With PBEsol ΔSCF on r²SCAN+rVV10 geometries, we obtain for a surface Zr atom (bonded to 6 O, and to O of the adsorbate; 1.4 Å below the adsorbate-free surface's top heavy atom; one of 3 alike) beside intact adsorbed dicobalt hexacarbonyl tert-butylacetylene on bare monoclinic ZrO2(-111) (coverage 0.75 per nm²) (remark: its lab check passed, but had no case like this; its calibration, in a metal, may not carry over; at best metastable, as a reacted form is lower; less sure, as electrons probably drifted into a level that the hole pulls down; less sure for a transition metal in a compound) a Zr 3d5/2 binding energy (referenced to the vacuum level of the adsorbate-free surface, calibrated to one measured line) of 186.47 eV.

With DFT (r2SCAN), we obtain for Al substituting for Si at the (114)[1-10] symmetric tilt grain boundary in C11b WSi2 (substituting for Si 3.1 Å from the boundary plane, one solute atom per 0.82 nm²) (remark: not checked against measurements) an E_seg relative to a substitutional site in bulk WSi₂ (negative if bound) of 0.05 eV.

Calculations on PH3 adsorbed on bare Nb(110) (coverage 0.81 per nm², intact) with r²SCAN+rVV10 (remark: this method missed its lab check; partly dissociated, with a bond stretched by over 18%; at best metastable, as a reacted form is lower in r2SCAN+rVV10) yield an adsorption energy E_ads (negative = exothermic) of -2.09 eV.

Calculations on an In atom (bonded to 6 O at 2.10 to 2.25 Å) in amorphous In-Ga oxide (In:Ga = 3:1) (defect-free, quenched sample 5) with DFT (r2SCAN) (remark: such values missed their lab check, which had only other elements; a learned potential made the glass) yield a QCC C_Q for In-115 of 113 MHz and an asymmetry parameter of the nuclear quadrupole interaction of 0.52.

Calculations on a single Cu adatom on monolayer 1T-PtS2 with r²SCAN+rVV10 (remark: may depend on the cell and k-mesh) yield a shortest adatom–S bond length at the global-minimum site of 2.27 Å, a height above the topmost atom of the clean surface at the most stable adsorption site of 1.19 Å, a net Bader charge at the lowest-energy adsorption site of 0.54 e and an adatom local spin magnetic moment, magnitude, by Hirshfeld analysis at the energetically most favorable site of 0.04 μ_B.

With DFT (r2SCAN), we obtain for ZnSe (F-43m) with As on 6.25% of the Se sites (1.4×10²¹ cm⁻³) (periodic array of neutral dopants, at the undoped r2SCAN lattice, no spin-orbit coupling) (remark: not checked against measurements; the mass is rough, as the band is strongly mixed) a doped-to-undoped band velocity ratio at the Fermi surface, corrected for supercell band folding of 1.03.

With DFT (r2SCAN), we obtain for a Zn atom (neighbours O at 1.89, 1.89 and 2.12 Å; H at 1.65 Å; nearest metal Ga at 2.89 Å; 1.65 Å from the defect) at an O vacancy holding one H (charge 0; as H on metal; the missing O was bonded to 2 Ga and 1 Zn; nearest metals Ga at 1.7 Å, Ga at 1.8 Å, Zn at 2.0 Å, Zn at 3.8 Å and In at 3.8 Å) in amorphous InGaZnO4 (remark: a learned potential made the glass; it may ionize in a larger cell; this form is never the stable one in HSE06) a s-projected atomic spin population (PAW sphere) of 0.008 electrons, a p-orbital spin population in the atom's PAW sphere of 0.014 electrons and a local d spin magnetization in the PAW sphere of 0.012 electrons.

Calculations on an ordered monolayer of the phosphonic acid C10H6F17O3P (R-PO(OH)2 → RPO3H* + H*, R = 1H,1H,2H,2H-perfluorodecyl, H* on a surface anion) on clean rutile TiO₂ (110) surface with optB88-vdW on rev-vdW-DF2 geometries (remark: this kind of calculation missed its lab check; sensitive to the slab's thickness) yield a most stable coverage by energy per molecule (among 2.09, 2.61 and 3.49) of 2.09 molecules/nm².

Calculations on Sn(NMe2)4 adsorbed on hydroxylated monoclinic HfO2(001), with 7.6 bridging OH per nm² (undissociated, 0.95 molecules/nm²) with HSE06-D3//r²SCAN+rVV10 (remark: not checked against measurements; at best metastable, as a reacted form is lower in r2SCAN+rVV10) yield an adsorption energy E_ads (negative = exothermic) of -2.13 eV.

Calculations on an extra He atom in amorphous Ti35Si22N43 (in one cell, at the most stable site, with nearby atoms N 2.47, Ti 2.49, N 2.58, N 2.60, N 2.66, Si 2.69, Si 2.75, N 2.76, N 2.76, Si 2.78, Ti 2.90, Ti 2.97, Ti 3.10, Ti 3.14 Å away, without zero-point energy) with DFT (r2SCAN) (remark: not checked against measurements; a learned potential made the glass) yield a solution energy at the most stable site per atom, from He gas of 0.53 eV.

Calculations on GeH₄ on the fully Si–Cl terminated Si(111) surface (undissociated, 0.87 molecules/nm²) with HSE06-D3//r²SCAN+rVV10 (remark: not checked against measurements) yield an adsorption energy E_ads (negative = exothermic) of -0.19 eV.

With HSE06 on r²SCAN geometries, we obtain for an In atom (with a share of the trapped electrons; neighbours O at 2.11, 2.17, 2.20, 2.27 and 2.34 Å; nearest metal In at 2.87 Å; 2.09 Å from the defect) at an O vacancy (charge 0; the missing O was bonded to 3 In; nearest metals In at 1.7 Å, In at 2.1 Å, In at 3.4 Å, In at 3.6 Å and In at 3.8 Å) in a-InZnO (In:Zn = 2:1) (remark: such values missed their lab check, which had only other elements; a learned potential made the glass; it may ionize in a larger cell) a QCC C_Q for In-115 of 160 MHz and an asymmetry parameter of the nuclear quadrupole interaction of 0.24.

Calculations on the etch step (*Ge)GeCl3 + Cl(g) → *Ge• + GeCl4(g) (Cl• breaking the last Ge-Ge back bond) on mono-H-terminated Ge(111), one H per top-layer Ge (1.25 nm² surface cell) with RPBE//r²SCAN+rVV10 (remark: not checked against measurements; its electronic state is in doubt; without the halogen atom's spin-orbit coupling) yield an energy of the separated products relative to the separated reactants of -1.88 eV and a reaction energy to the adsorbed products, referenced to the separated reactants, excluding desorption of -1.70 eV.

With DD-PBE0 on HSE06 geometries, we obtain for the Ca_Al–Ca_Al pair in aluminium nitride (AlN) (charge -1, spin 1/2, about Cs symmetry, nucleus: Al with 4 N at 1.87 to 1.90 Å, 4.5 Å from the atom with the most spin, mean of 2 alike) (remark: the isotropic part lacks core polarization) an isotropic hyperfine parameter a for ²⁷Al of 3.15 MHz and a ²⁷Al anisotropic hyperfine constant b (A∥ = a + 2b) of 1.30 MHz.

With HSE06 on r²SCAN geometries, we obtain for an In atom (neighbours O at 2.05, 2.13, 2.18, 2.25, 2.25 and 2.31 Å; nearest metal In at 2.94 Å; 6.07 Å from the defect) at an O vacancy holding one H (charge 0; as H on metal; the missing O was bonded to 2 In and 2 Ga; nearest metals In at 1.8 Å, Ga at 2.1 Å, In at 2.5 Å, Ga at 2.9 Å and In at 3.0 Å) in a-InGaO (In:Ga = 2:1) (remark: not checked against measurements; a learned potential made the glass; it may ionize in a larger cell; this method's Ga and In couplings were 30 to 70% too small in two measured radicals; the isotropic part lacks core polarization; this form is never the stable one in HSE06) a ¹¹⁵In Fermi contact hyperfine coupling of 78.9 MHz, a principal hyperfine parameter Aii of ¹¹⁵In (smallest in magnitude) of 77.8 MHz, an A_mid(¹¹⁵In) (hyperfine principal value of intermediate magnitude) of 78.0 MHz and a ¹¹⁵In HFCC (largest-magnitude principal component) of 80.9 MHz.

Calculations on an O atom (bonded to 4 In; 3.51 Å from the defect) at interstitial H (charge +1; as a hydroxyl; nearest metals In at 2.6 Å, In at 2.7 Å, In at 2.7 Å, In at 2.9 Å and In at 2.9 Å) in In₂O₃ in the amorphous state with DFT (r2SCAN) (remark: not checked against measurements; a learned potential made the glass; without the cell's charged background, about 0.2 eV higher per unit of positive charge; with the core hole its sign may differ) yield an O 1s binding energy shift in the initial-state approximation, relative to the O mean in the pristine film of 0.19 eV and an initial-state O 1s core-level shift (CLS) from the same atom's binding energy in the pristine structure of -0.03 eV.

Calculations on the band of the free N-H stretch of hydrogen-bonded NH2 bonded to Si (the lower in wavenumber of 2 such; one mode per cell) at the reacting site after the step N-HfCl(NH2)2* + NH3 → N-Hf(NH2)3* + HCl (earlier: HfCl4 binds at N-H and loses Cl as HCl, then NH3 replaces the grafted group's Cl with NH2, releasing HCl (twice)) on β-Si₃N₄(0001) with surface densities of 6.0 nm⁻² for NH₂ and 6.0 nm⁻² for NH (cell area 1.5 nm²) with DFT-PBEsol (remark: such values missed their lab check in r2SCAN+rVV10; the product may have lower forms) yield a harmonic frequency of 3439 1/cm.

Calculations on the surface reaction (CH₃)₃CNH₂(ad) → (CH₃)₃CNH(ad) + H(ad) on ethylbenzene-modified Mo(110) (1.7 molecules nm⁻²) (1.75 nm² cell, PhEt: ethylbenzene) with RPBE//rev-vdW-DF2 (remark: the barrier may be too high, as the path starts above the reactants' lowest state; the layer rearranges into a higher form than its reference, and a lower one may exist; the search may have missed a lower arrangement of the layer; any barrier to entering the layer is left out) yield an apparent activation barrier, referenced to the gas-phase reactant of 1.28 eV.

With DFT (r2SCAN), we obtain for an O atom (bonded to 3 In and 1 Zn; 3.28 Å from the defect) at an O vacancy holding one H (charge +1; as H on metal; the missing O was bonded to 2 In and 2 Zn; nearest metals Zn at 1.8 Å, In at 2.2 Å, In at 2.2 Å, Zn at 2.9 Å and Zn at 3.5 Å) in amorphous multicomponent oxide with In, Ga and Zn cations in a mole ratio of 5:1:3 (remark: such values missed their lab check; a learned potential made the glass) a ¹⁷O C_Q of 3.07 MHz and an asymmetry parameter of the nuclear quadrupole interaction of 0.37.

With hybrid DFT (HSE06), we obtain for Re on Zn's site in wurtzite ZnO (P63mc) (charge +2, spin 3/2, about Cs symmetry, nucleus: O with 1 Re at 1.92 Å and 3 Zn at 2.03 to 2.15 Å, 1.92 Å from the atom with the most spin) a smallest-magnitude principal value of the ¹⁷O hyperfine tensor of -2.81 MHz, an intermediate-magnitude principal value of the ¹⁷O hyperfine tensor of 4.36 MHz, a principal component of A(¹⁷O) with the largest absolute value of -11.4 MHz and a core contribution to the ¹⁷O Fermi contact term of 3.05 MHz.

With DFT (r2SCAN), we obtain for Ir self-diffusion along the coincidence interface of Ir(111) with Ti-terminated TiN(111) (16:13 supercell match, relative rotation 13.9°, with the strain (0.8% and 0.8%) applied to TiN) (remark: this method missed its lab check; an idealized interface; metastable, as the host can rebuild around the defect) an energy barrier for iridium-vacancy migration parallel to [1̄01] of 2.33 eV and an energy barrier for iridium-vacancy migration parallel to [12̄1] of 2.33 eV.

Calculations on CHCHCCHO adsorbed on the Ir (100) facet with rev-vdW-DF2 yield a net QTAIM charge on the adsorbate of -0.79 e, a ΔWF on adsorption, 1.19 nm² per adsorbate of -0.67 eV and a highest harmonic vibrational frequency of the adsorbate of 3020 1/cm.

Calculations on aqueous Si–Ge hydrolysis (cluster: Si(OH)₃-GeH₃, model for: SiGe, reagent: H2O, assisting species: H₃PO₄) (3 added explicit waters, c(etchant) = 1 mol/L, along the associative path) with PBE0-D3(BJ)/SMD//B3LYP-D4 (remark: this method missed its lab check) yield a G(reactant complex) − G(separated reactants) at 25 °C of 8.7 kJ mol⁻¹, a first transition-state free energy referenced to the reactants at infinite separation (silicon–oxygen bond formation, 25 °C) of 67.7 kJ mol⁻¹, a ΔG(INT1, adduct) at 25 °C relative to separated reactants of 65.5 kJ mol⁻¹, a Gibbs free energy of TS2 (Si–Ge bond cleavage with H transfer) relative to the separated reactants at 25 °C of 84.9 kJ mol⁻¹, a Gibbs free energy of the second intermediate (bond cleaved, new group on the central atom) relative to the separated reactants at 25 °C of 61.8 kJ mol⁻¹ and a ΔG(TS3, 2 H transfers) vs. separated reactants at 25 °C of 57.7 kJ mol⁻¹.

With DFT-PBEsol, we obtain for Zr at the Σ5 (310)[001] symmetric tilt grain boundary in fcc Al (one solute atom per 1.01 nm²) (remark: the same calculation in r2SCAN missed its lab check; may depend on the cell's size) a solute segregation energy to the lowest-energy site from a substitutional site in bulk Al (negative if bound) of -0.37 eV.